Calculated properties

Q: What does CCSD(T)//ωB97X-D3(BJ) give for the gas-phase dissociative electron attachment e⁻ + Ta(NtBu) → Ta⁻ + NtBu (remark: not checked against measurements; an atom's spin-orbit lowering may be too small)?
A: The thermochemical threshold energy at 0 K is 5.94 eV.

Task: estimate the B2GP-PLYP-D3(BJ)//ωB97X-D3(BJ) result for the gas-phase dissociative electron attachment e⁻ + PMe2(OtBu) → PMe(OtBu)⁻ + CH3 (remark: not checked against measurements).
Answer: thermochemical threshold energy at 0 K 2.52 eV

Task: estimate the PBE0-D3(BJ)//ωB97X-D3(BJ) result for the dissociative (e,2e) reaction of gas-phase HfBr₂ leading to neutral HfBr and the Br⁺ ion (remark: not checked against measurements; includes a large, rough spin-orbit shift).
Answer: thermochemical threshold energy at 0 K 16.38 eV

Q: What does ωB97M-V//ωB97X-D3(BJ) give for electron-impact dissociative attachment of AlCl(OSiH₃) gas forming Al(OSiH₃) and Cl⁻ (remark: not checked against measurements)?
A: The thermochemical threshold energy at 0 K is -0.78 eV.

Task: estimate the PBE0-D3(BJ)//ωB97X-D3(BJ) result for the gas-phase ion-pair formation e⁻ + LiH → Li⁺ + H⁻ + e⁻ (remark: not checked against measurements).
Answer: thermochemical threshold energy at 0 K 7.15 eV

Task: estimate the B2GP-PLYP-D3(BJ)//ωB97X-D3(BJ) result for the gas-phase dissociative electron attachment e⁻ + Ru(allyl)(CO) → Ru(CO) + allyl⁻ (remark: not checked against measurements).
Answer: thermochemical threshold energy at 0 K 2.55 eV

Task: estimate the ωB97M-V//ωB97X-D3(BJ) result for the gas-phase ion-pair formation e⁻ + SiMe2(OSiMe3)2 → (CH3)3SiOSi(CH3)2OSi(CH2)(CH3)2⁺ (rearranged) + H⁻ + e⁻ (parent molecule: octamethyltrisiloxane) (remark: not checked against measurements).
Answer: thermochemical threshold energy at 0 K 9.30 eV

Task: estimate the PBE0-D3(BJ)//ωB97X-D3(BJ) result for the gas-phase dissociative electron attachment e⁻ + AlH(NH2)2 → Al(NH2)2 + H⁻ (remark: not checked against measurements).
Answer: thermochemical threshold energy at 0 K 2.93 eV

Q: What does PBE0-D3(BJ)//ωB97X-D3(BJ) give for the gas-phase ion-pair formation e⁻ + SnCl2(NMe3) → SnCl2⁻ + NMe3⁺ + e⁻ (remark: not checked against measurements)?
A: The thermochemical threshold energy at 0 K is 7.09 eV.

Task: estimate the r2SCAN-D4//ωB97X-D3(BJ) result for the gas-phase dissociative ionization e⁻ + GeCl3(NEt2) → GeCl3 + NEt2⁺ (rearranged) + 2 e⁻ (remark: not checked against measurements).
Answer: thermochemical threshold energy at 0 K 7.97 eV

Q: What does B2GP-PLYP-D3(BJ)//ωB97X-D3(BJ) give for the gas-phase dissociative ionization e⁻ + Sn(vinyl)4 → Sn(vinyl)3⁺ + C2H3 + 2 e⁻ (remark: not checked against measurements)?
A: The thermochemical threshold energy at 0 K is 9.41 eV.

Q: What does ωB97M-V//ωB97X-D3(BJ) give for the gas-phase dipolar dissociation e⁻ + GaCl → Ga⁺ + Cl⁻ + e⁻ (remark: not checked against measurements)?
A: The thermochemical threshold energy at 0 K is 7.08 eV.

Q: What does B2GP-PLYP-D3(BJ)//ωB97X-D3(BJ) give for the Co(CO)⁻ + CO⁺ ion-pair channel of gas-phase Co(CO)₂ under electron impact (remark: not checked against measurements; the double hybrid and the other functionals disagree; spin-contaminated)?
A: The thermochemical threshold energy at 0 K is 16.05 eV.

Q: What does B2GP-PLYP-D3(BJ)//ωB97X-D3(BJ) give for electron-impact dissociative attachment of TiCl₂Br₂ gas forming TiCl₂Br and Br⁻ (remark: not checked against measurements)?
A: The thermochemical threshold energy at 0 K is 0.22 eV.

Task: estimate the PBE0-D3(BJ)//ωB97X-D3(BJ) result for the gas-phase dissociative electron attachment e⁻ + Hf(NMe2)2(NEtMe) → Hf(NMe2)2 + NEtMe⁻ (remark: not checked against measurements).
Answer: thermochemical threshold energy at 0 K 3.24 eV

Q: What does B2GP-PLYP-D3(BJ)//ωB97X-D3(BJ) give for the gas-phase dissociative ionization e⁻ + InMe(nPr) → In(nPr)⁺ + CH3 + 2 e⁻ (remark: not checked against measurements)?
A: The thermochemical threshold energy at 0 K is 7.86 eV.

Q: What does PBE0-D3(BJ)//ωB97X-D3(BJ) give for the gas-phase ion-pair formation e⁻ + ZnPh → Zn⁺ + Ph⁻ + e⁻ (remark: not checked against measurements)?
A: The thermochemical threshold energy at 0 K is 9.44 eV.

Q: What does PBE0-D3(BJ)//ωB97X-D3(BJ) give for the gas-phase dissociative ionization e⁻ + BH2(CF3) → BH2 + CF3⁺ + 2 e⁻ (remark: not checked against measurements)?
A: The thermochemical threshold energy at 0 K is 13.31 eV.

Task: estimate the ωB97M-V//ωB97X-D3(BJ) result for electron-impact dissociative attachment of NHBr₂ gas forming NHBr and Br⁻ (remark: not checked against measurements).
Answer: thermochemical threshold energy at 0 K -1.65 eV

Task: estimate the CCSD(T)//ωB97X-D3(BJ) result for the gas-phase dissociative electron attachment e⁻ + InMe(NH2) → In(NH2) + CH3⁻ (remark: not checked against measurements).
Answer: thermochemical threshold energy at 0 K 0.68 eV

Task: estimate the CCSD(T)//ωB97X-D3(BJ) result for the electron-induced cleavage of a free SO(OH)₂ molecule into neutral SO(OH), the OH⁺ fragment ion and 2 outgoing electrons (parent molecule: sulfurous acid) (remark: not checked against measurements).
Answer: thermochemical threshold energy at 0 K 16.06 eV

Q: What does r2SCAN-D4//ωB97X-D3(BJ) give for the gas-phase dissociative electron attachment e⁻ + AsH2(iPr) → AsH2 + iPr⁻ (remark: not checked against measurements)?
A: The thermochemical threshold energy at 0 K is 2.62 eV.

Task: estimate the PBE0-D3(BJ)//ωB97X-D3(BJ) result for the gas-phase dissociative ionization e⁻ + ZnMe2(OMe2) → ZnMe(OMe2) + CH3⁺ + 2 e⁻ (remark: not checked against measurements).
Answer: thermochemical threshold energy at 0 K 13.08 eV

Q: What does r2SCAN-D4//ωB97X-D3(BJ) give for the electron-induced heterolysis Mg(OH)₂ → Mg(OH)⁺ + OH⁻ in the gas phase (remark: not checked against measurements)?
A: The thermochemical threshold energy at 0 K is 10.33 eV.